crystal; space group; case; method; result
wurtzite AlAs; P63mc; (0001) in-plane biaxial strain of +2%; CHGNet 0.3.0 (machine-learned potential); "strain-induced change in total energy 3.462 meV/atom; half-trace of the in-plane stress tensor (compression negative) 1.292 GPa"
ordered Hf0.5Ti0.5S2; -; freestanding sheet, biaxially strained in plane by +1%; PET-OMat-S (machine-learned potential); "strain-induced change in total energy 2.104 meV/atom; average in-plane stress σ2D (+ tensile, − compressive) 0.911 N/m"